Calculated properties

| crystal | space group | case | functional | remark | result |
|---|---|---|---|---|---|
| Al-doped polar orthorhombic ZrO₂ (Pca2₁) with Al on 6.25% of cation sites and charge-compensating vacancies on 1.56% of O sites | - | -1% biaxially strained (111) film, disorder represented by a single Zr₃₀Al₂O₆₃ SQS, concerted polarization flip, polar and spacer layers exchanging roles | HSE06 on r2SCAN+rVV10 geometries | the polar phase is strongly distorted | theoretical Eg (at the transition state) 5.1 eV |
| wurtzite-type Al₀.₇₅Sc₀.₂₅N with indium substituted on 16.7% of the cation sites | - | zero stress, single Al₂₈Sc₁₂In₈N₄₈ SQS, homogeneous polarization switching via the nonpolar h-BN-like phase | HSE06 on r2SCAN+rVV10 geometries | - | theoretical Eg (at the transition state) 3.2 eV |
| wurtzite-type GaN with boron substituted on 4.17% of the cation sites | - | (0001) film, -2% epitaxial strain, one Ga₄₆B₂N₄₈ SQS supercell | r2SCAN+rVV10 | the same calculation in HSE06 missed its lab check | theoretical Eg (counting any defect levels) 2.5 eV |
| Mg-doped m-ZrO₂ (P21/c), 6.25 cat% Mg, with 3.12% compensating O vacancies | - | fully relaxed Zr₃₀Mg₂O₆₂ supercell, one special quasi-random structure | HSE | not checked against measurements | theoretical Eg (counting any defect levels) 5.2 eV |
| anatase-type TiO₂ with Ti-site co-doping by 1 Sc and 1 V per 16 formula units | - | most stable arrangement identified, P1 cell fully relaxed at 0 GPa | DD-PBE0 on r2SCAN+rVV10 geometries | not checked against measurements | theoretical Eg 3.3 eV |
| layered hexagonal phase of Al₀.₆₇Sc₀.₃₃N containing calcium at 2.08% and hafnium at 2.08% of the cation sites, constrained to stay flat | - | fully relaxed Al₃₀Sc₁₆HfCaN₄₈ supercell, one special quasi-random structure | GGA-PBEsol | the same calculation in HSE06 missed its lab check | theoretical Eg (counting any defect levels) 1.5 eV |
| rock salt GaN with Ca on 8.33% of the cation sites and Ti on 8.33% of the cation sites | - | stress-free, one quasi-random Ga40Ca4Ti4N48 cell | HSE06 on r2SCAN+rVV10 geometries | this method missed its lab check | theoretical Eg (counting any defect levels) 2.7 eV |
| magnesium- and tin-codoped wurtzite GaN, with 8.33% and 8.33% of cation sites occupied, respectively | - | fully relaxed Ga₄₀Mg₄Sn₄N₄₈ supercell, one special quasi-random structure | HSE | this method missed its lab check | theoretical Eg (counting any defect levels) 2.5 eV |
| Sr-doped polar orthorhombic ZrO₂ (Pca2₁) with Sr on 3.12% of cation sites and charge-compensating vacancies on 1.56% of O sites | - | 0% biaxially strained (001) film, disorder represented by a single Zr₃₁SrO₆₃ SQS, concerted polarization flip via Pbcm as the oxygens pass between cations from one side of their plane to the other | HSE06 on r2SCAN+rVV10 geometries | - | theoretical Eg (at the transition state) 4.8 eV |
| t-HfO₂:Ba (P42/nmc) with 3.12% Ba on the cation sublattice and 1.56% charge-compensating V_O on the O sublattice | - | epitaxially strained to the (001) plane of the polar phase at -2% biaxial strain, in its own lowest-energy orientation, single Hf₃₁BaO₆₃ SQS | HSE06 on r2SCAN+rVV10 geometries | not checked against measurements; the tetragonal cell is distorted, and is tetragonal only on average | theoretical Eg (counting any defect levels) 5.8 eV |
| erbium- and fluorine-doped TiO₂ of the α-PbO₂ type (1 Er in place of titanium and 1 F in place of oxygen in 8 formula units) | - | most stable arrangement identified, P1 cell fully relaxed at 0 GPa | HSE06 on r2SCAN+rVV10 geometries | not checked against measurements; the α-PbO2-type cell's phonons weren't tested; 4f levels left out | theoretical Eg 4.3 eV |
| wurtzite ZnO with Ti on 2.08% of the cation sites and compensating vacancies on 2.08% of the cation sites | - | stress-free, one quasi-random Zn46TiO48 cell, uniform polarization reversal through the layered hexagonal structure | HSE06 on r2SCAN+rVV10 geometries | - | theoretical Eg (at the transition state) 2.6 eV |
| tetragonal polymorph of HfO₂ (P42/nmc) with 12.5% of its cation sites taken by Y and 12.5% by Ta | - | fully relaxed Hf₂₄Y₄Ta₄O₆₄ supercell, one special quasi-random structure | HSE | not checked against measurements; the tetragonal cell is distorted, and is tetragonal only on average | theoretical Eg (counting any defect levels) 5.4 eV |
| stack of α-In2Se3-type Ga2Se3 (fourfold side down), α-In2Se3-type Ga2Se3 (fourfold side down) and α-In2Se3-type Ga2Se3 (fourfold side up) (bottom to top) in AbBcA BaAcB AcBbA stacking | - | site letters run upward through the stack, cations lowercase and anions uppercase | r2SCAN+rVV10 | not checked against measurements | theoretical Eg 0.3 eV |
| rutile TiO2 | - | (101) film clamped to the lattice of WO2, space group P1 | HSE06 on r2SCAN+rVV10 geometries | not checked against measurements | theoretical Eg 3.7 eV |
| rocksalt-structured GaN with substitutional Sc at a cation fraction of 4.17% | - | fully relaxed Ga₄₆Sc₂N₄₈ supercell, one special quasi-random structure | r2SCAN+rVV10 | the same calculation in HSE06 missed its lab check | theoretical Eg (counting any defect levels) 1.2 eV |
| tetragonal (P42/nmc) Hf₀.₅Zr₀.₅O₂ co-doped with La on 6.25% and Y on 6.25% of the cation sites, with compensating vacancies on 3.12% of the O sites | - | fully relaxed Hf₁₄Zr₁₄La₂Y₂O₆₂ supercell, one special quasi-random structure | HSE06 on r2SCAN+rVV10 geometries | not checked against measurements | theoretical Eg (counting any defect levels) 5.7 eV |
| Al-doped, O-deficient anatase TiO₂ (2 Al_Ti + 1 V_O in 24 f.u.) | - | energetically most favorable arrangement found, stress-free cell (P2/m) | DD-PBE0 on r2SCAN+rVV10 geometries | not checked against measurements | theoretical Eg 3.8 eV |
| Ga/F co-substituted polar orthorhombic Hf₀.₅Zr₀.₅O₂, Ga at 6.25% of the cation sublattice and F at 3.12% of the anion sublattice | - | fully relaxed Hf₁₅Zr₁₅Ga₂O₆₂F₂ supercell, one special quasi-random structure | HSE | not checked against measurements | theoretical Eg (counting any defect levels) 5.8 eV |
| polar orthorhombic (Pca21) Hf0.5Zr0.5O2 with Ca on 3.12% of the cation sites and compensating vacancies on 1.56% of the O sites | - | (111) film at +1% biaxial strain, one quasi-random Zr16Hf15CaO63 cell, lowest unconstrained path found for polarization reversal in 32 formula units | HSE06 on r2SCAN+rVV10 geometries | - | theoretical Eg (at the transition state) 5.6 eV |
| B3-type GaN with cation-site occupancies of 16.7% Ca and 16.7% Hf | - | fully relaxed Ga₃₂Ca₈Hf₈N₄₈ supercell, one special quasi-random structure | HSE06 on r2SCAN+rVV10 geometries | this method missed its lab check | theoretical Eg (counting any defect levels) 2.6 eV |
| t-Hf₀.₅Zr₀.₅O₂:Mg (P42/nmc) with 6.25% Mg on the cation sublattice and 3.12% charge-compensating V_O on the O sublattice | - | fully relaxed Hf₁₅Zr₁₅Mg₂O₆₂ supercell, one special quasi-random structure | GGA-PBEsol | not checked against measurements; the tetragonal cell is distorted, and is tetragonal only on average | theoretical Eg (counting any defect levels) 4.1 eV |
| antipolar orthorhombic Pbca HfO₂ with a zinc cation fraction of 9.38% and a compensating oxygen-vacancy concentration of 4.69% of O sites | - | fully relaxed Hf₂₉Zn₃O₆₁ supercell, one special quasi-random structure | HSE06 on r2SCAN+rVV10 geometries | not checked against measurements | theoretical Eg (counting any defect levels) 5.1 eV |
| beta-TiCl3 | P63/mcm | - | RPBE//rev-vdW-DF2 | has imaginary modes; open d shells are described poorly without a U; on a k-mesh that can miss the band edges | theoretical Eg 0.0 eV |